DFT results

A substitutional cobalt atom (CoC) in C (Fd$\bar{3}$m) (charge -1, spin 1, about C3v symmetry, nucleus: C with 4 C at 1.54 to 1.56 Å, 2.94 Å from the atom with the most spin, mean of 3 alike) was studied in r2SCAN on HSE06 geometries (remark: in a test radical the isotropic part was over 25% off the all-electron value), where its carbon-13 contact hyperfine coupling equals 6.09 MHz and its anisotropic ¹³C HFC A$_{aniso}$ (A∥ = A$_{iso}$ + 2A_aniso) equals 0.44 MHz.

A gold interstitial defect (Au$_{i}$) in 4H-SiC (4H polytype, charge +2, spin 1/2, about Cs symmetry, nucleus: C with 3 Si at 1.83 to 1.84 Å and 1 Au at 2.10 Å, with the most spin) was studied in r2SCAN on HSE06 geometries (remark: in a test radical the isotropic part was over 25% off the all-electron value), where its carbon-13 contact hyperfine coupling equals 49.7 MHz and its anisotropic ¹³C HFC A$_{aniso}$ (A∥ = A$_{iso}$ + 2A_aniso) equals 33.0 MHz.